Calculations on O-terminated diamond (110) covered by Nb3Sn with r2SCAN yield a specific interfacial energy of -3.08 J/m².

Calculations on RuAl (110)/β-YF3-structured YF3 (111) with r2SCAN+rVV10 yield an interface distance d_int of 1.93 Å.

With r2SCAN+rVV10, we obtain for tetragonal MnGa (101) on tetragonal CuAl2 (110) a W_sep of 2.31 J/m², a minimum interfacial distance of 2.54 Å and a work function difference (MnGa minus CuAl2) of 0.07 eV.

With r2SCAN with HSE06 band edges, we obtain for AlGaN2 (0001) covered by NiSi (remark: this method failed its lab check) an n-type Schottky barrier height of 1.71 eV and a p-type Schottky barrier height of 2.48 eV.

Calculations on a Rh3Cr gate electrode on a-Al2O3 with r2SCAN (remark: a learned potential made the glass; this method failed a lab check: effective work function on HfO₂) yield a Φm,eff of 4.700 eV.

With r2SCAN+rVV10, we obtain for Fm-3m NbN(100) on I23 Bi12GeO20(100) a minimum interfacial distance of 1.77 Å.

With r2SCAN+rVV10 with HSE06 band edges, we obtain for cubic AlAs (110)/trigonal Si3N4 (10-10) a valence band step from Si3N4 to AlAs of 2.61 eV and a conduction band step from Si3N4 to AlAs of -1.55 eV.

Calculations on monolayer h-BN/NbS2 with r2SCAN+rVV10 with HSE06 band edges yield an n-type Schottky barrier height of 4.993 eV and a p-type Schottky barrier height of 0.627 eV.